First-principles data

We ran r2SCAN on cubic ordered TaW0.5Mo0.5 in Fm-3m and found that its imaginary part of the interband dielectric function at 3 eV is 18 and its imaginary part of the interband dielectric function at 5 eV is 21.
When monoclinic V3CrRh in C2/m is calculated with r2SCAN, the partial DOS of V 3d states at EF per eV and V atom is 0.85, the partial DOS of Cr 3d states at EF per eV and Cr atom is 0.62 and the partial DOS of Rh 4d states at EF per eV and Rh atom is 0.55.
We ran r2SCAN on Mg5Tl2 in Ibam and found that its elastic shear modulus is 19.5 GPa, its elastic modulus is 50.9 GPa, its Poisson's ratio is 0.30, its density is 5.48 g cm⁻³, its hydrostatic bulk modulus is 43.3 GPa and its universal elastic anisotropy index is 0.41. In experiments on it, the density is 5.43 g/cm³ (Mg5Ga2 type, powder, X-ray density).
We ran r2SCAN on Sc2Zn5Al in Amm2 and found that its per-atom electron population of the occupied Sc(3d) states is 2.4, its occupied Sc 3d band centre relative to EF is -1.68 eV, its per-atom electron population of the occupied Zn(3d) states is 9.9, its occupied Zn 3d band centre relative to EF is -7.53 eV, its per-atom electron population of the occupied Al(3p) states is 3.1 and its occupied Al 3p band centre relative to EF is -3.34 eV.
When tetragonal Sr2ZnRhO6 in I4/m is calculated with r2SCAN, the electron effective mass m* is 1.60 m0.
When RbBa2Cr2F11 in I4/mmm is calculated with r2SCAN+U, the mean Bader basin volume V_Bader of Rb is 28.4 Å^3, the mean Bader basin volume V_Bader of Ba is 22.5 Å^3, the mean Bader basin volume V_Bader of Cr is 7.4 Å^3 and the mean Bader basin volume V_Bader of F is 14.9 Å^3.
We ran r2SCAN+U on monoclinic Li4NiGeO6 in C2 and found that its E above hull is 0.0 meV atom⁻¹ and its density is 4.34 g cm⁻³.
We ran r2SCAN on tetragonal Au5InSi in P4/mmm and found that its per-atom electron population of the occupied Au(5d) states is 9.7, its occupied Au 5d band centre relative to EF is -5.03 eV, its per-atom electron population of the occupied In(5s) states is 1.4, its occupied In 5s band centre relative to EF is -6.29 eV, its per-atom electron population of the occupied In(5p) states is 2.5 and its occupied In 5p band centre relative to EF is -4.10 eV.
When YAu2Sn2 in P21/m is calculated with r2SCAN, the density of electronic states at εF is 0.28 per eV per atom.
We ran r2SCAN+U on monoclinic FeAs2O6 in C2/m and found that its dE_g/dP is 6.6 meV/GPa, its computed volumetric deformation potential of the energy gap is -0.99 eV, its computed direct band gap deformation potential ∂Eg,dir/∂ln V is -1.01 eV, its d ln μ/d ln V of the magnetic moment μ is 0.02 and its hydrostatic bulk modulus is 150 GPa.
We ran r2SCAN on LaSc2Ag2In2 in R-3m and found that its per-atom electron population of the occupied Ag(4d) states is 9.7, its occupied Ag 4d band centre relative to EF is -5.09 eV, its per-atom electron population of the occupied In(5s) states is 1.3, its occupied In 5s band centre relative to EF is -5.57 eV, its per-atom electron population of the occupied In(5p) states is 2.8 and its occupied In 5p band centre relative to EF is -1.52 eV.
We ran r2SCAN+rVV10 on orthorhombic CsHg2AlSe4 in I222 and found that its DOS effective mass md* of the conduction band is 0.28 m0, its effective density of states in the conduction band at 300 K is 3.7e+18 cm^-3, its ΔE to next CB is 2.35 eV, its hole effective mass is 2.2 m0, its density of states effective mass of holes is 2.2 m0 and its effective valence band density of states (300 K) is 8e+19 cm^-3.